Simulation summary

GGA-PBE predicts that TaNbSe5 (Pm) has a ΔH_f of -0.40 eV atom⁻¹.

r²SCAN gives Ba2TiMoO6 (P4/mmm) (remark: doubtful: it includes the strain energy of another functional's geometry) a ΔH_f of -3.01 eV atom⁻¹.

GGA-PBE gives ordered In0.5Ga0.5As (P4/mmm) a ΔH_f of 0.12 eV atom⁻¹.

PBE+D3(BJ) predicts that TiMo3S7Se (P3m1) has a ΔH_f of -1.02 eV atom⁻¹.

GGA-PBE predicts that SrMgO2 (Pnma) has a ΔH_f of -2.61 eV atom⁻¹.

SCAN predicts that monoclinic HfO2 (P21/c) (remark: doubtful: it includes the strain energy of another functional's geometry) has a ΔH_f of -3.93 eV atom⁻¹. As measured, it has a formation enthalpy of -1113 kJ/mol (monoclinic, 298 K).

PBE+U predicts that Cd3V2O8 (cadmium orthovanadate) (Pmc21) has a ΔH_f of -1.95 eV atom⁻¹.

r²SCAN gives ScZr3Al12 (P4mm) a ΔH_f of -0.51 eV atom⁻¹.

revPBE predicts that Ge2Ga2Te5 (Cm) (remark: doubtful: it includes the strain energy of another functional's geometry) has a ΔH_f of -0.11 eV atom⁻¹.

r²SCAN predicts that PtIr3SiGe3 (Pm) (remark: doubtful: it includes the strain energy of another functional's geometry) has a ΔH_f of -0.48 eV atom⁻¹.

SevenNet-l3i5 (machine-learned potential) predicts that HfSn3Se8 (Pmmm) (remark: doubtful: it relaxed to a cell whose proportions differ from the given one's by over 8%) has a ΔH_f of -0.39 eV atom⁻¹.

SevenNet-l3i5 (machine-learned potential) predicts that PbSnO2S (P4/mmm) has a ΔH_f of -0.85 eV atom⁻¹.

GGA-PBEsol gives Li2TaNbO6 (Pmm2) a ΔH_f of -2.65 eV atom⁻¹.

PET-MAD-S 1.6 (machine-learned potential) predicts that WRu2 (Fd-3m) has a ΔH_f of 0.41 eV atom⁻¹.

GGA-PBEsol predicts that ZrPtGe2Si2 (C2) has a ΔH_f of -0.29 eV atom⁻¹.

GGA-PBE gives TaWB2 (R-3m) a ΔH_f of -0.43 eV atom⁻¹.